In₂Ga₂AlP₅ (indium gallium aluminum phosphide) (space group R3m, No. 160), -1.2% biaxial strain in the (0001) plane by r2SCAN meta-GGA => volume 22.0 Å³ per atom
Co-Cu-Sn compound CoCu₅Sn₆ (space group P3̄m1, No. 164) by PET-OMat-S (machine-learned potential) => volume 18.9 Å³ per atom